DFT results

Q: What does r2SCAN meta-GGA give for Ta24W7Mn (Fmmm)?
A: The shear modulus is 77 GPa and the Young's modulus is 208 GPa.